{"formula": "C at the Σ7(321)[-111] symmetric tilt GB in fcc Cu", "case": "interstitial segregant, 1.05 atoms/nm² of boundary", "xc": "PBEsol + Landauer transport", "remark": "the same calculation in r2SCAN missed its lab check on pure metals' clean boundaries; may not be converged", "added area-specific resistance vs. the undoped boundary [fΩ m²]": 0.113, "area-specific resistance [fΩ m²]": 0.268, "mean electron reflectance [%]": 23.5, "G/A (Landauer) [×10¹⁵ S/m²]": 0.8764}
{"formula": "Mg at the Σ5 (210)[001] symmetric tilt grain boundary of Rh (fcc)", "case": "substitutional at Rh site, 1.24 solute atoms/nm²", "xc": "r2SCAN + Landauer transport", "remark": "this method missed its lab check on pure metals' clean boundaries; may not be converged", "added area-specific resistance vs. the undoped boundary [fΩ m²]": 0.065, "area-specific resistance [fΩ m²]": 0.373, "mean electron reflectance [%]": 46.8, "G/A (Landauer) [×10¹⁵ S/m²]": 1.254}
{"formula": "interstitial O at the asymmetric 33.6° grain boundary (-2 -13 5)/(-3 -3 2) (Σ33) in bcc Mo", "case": "site ranked 2 of 90 from the most stable by a learned potential, 0.72 solute atoms per nm²", "xc": "PBEsol + Landauer transport", "remark": "the same calculation in r2SCAN missed its lab check on pure metals' clean boundaries", "added area-specific resistance vs. the undoped boundary [fΩ m²]": 0.043, "area-specific resistance [fΩ m²]": 0.856, "mean electron reflectance with the (-2 -13 5) grain as the incident side [%]": 52.2, "mean electron reflectance with the (-3 -3 2) grain as the incident side [%]": 51.4, "G/A (Landauer) [×10¹⁵ S/m²]": 0.6051}
{"formula": "C in the asymmetric (10 -6 -4 1)/(8 -6 -2 -9) boundary of a 70°-misoriented hcp Ru bicrystal", "case": "lowest-energy solute arrangement identified, 3.97 per nm²", "xc": "PBEsol + Landauer transport", "remark": "the same calculation in r2SCAN missed its lab check on pure metals' clean boundaries; the solute changed the boundary's structure", "added area-specific resistance vs. the undoped boundary [fΩ m²]": 0.017, "area-specific resistance [fΩ m²]": 0.780, "mean electron reflectance with the (10 -6 -4 1) grain as the incident side [%]": 52.1, "mean electron reflectance with the (8 -6 -2 -9) grain as the incident side [%]": 57.9, "G/A (Landauer) [×10¹⁵ S/m²]": 0.7061}